We ran DFT-LDA on P2Se3 (space group P-3m1) and found that its formation energy from the elements is 0.00 eV atom⁻¹.